Calculated properties

| crystal | space group | functional | result |
|---|---|---|---|
| monoclinic CaPbMgTe3 | C2/m | r²SCAN | magnetic moment per atom 0.00 μB per atom |
| trigonal Pt4Ge | P3m1 | r2SCAN+rVV10 | mass density 18.53 g/cm^3; decomposition energy (negative if stable) 212 meV atom⁻¹; E_coh per atom 5.70 eV per atom; N(EF) 0.92 per eV per atom |
| monoclinic Sc3Zr4Ir4Cu3Sn3Sb4(20-1) surface | C2 | r²SCAN | E_surf 1.63 J/m^2 |
| monoclinic V3Ni10Zn(001) surface | C2/m | RPBE | oxygen adsorption energy calculated with the RPBE functional 0.23 eV; CO adsorption energy using the revised PBE functional of Hammer, Hansen and Nørskov -1.37 eV; energy of adsorption of O minus that of CO using the Hammer–Hansen–Nørskov revised PBE (RPBE) functional 1.60 eV |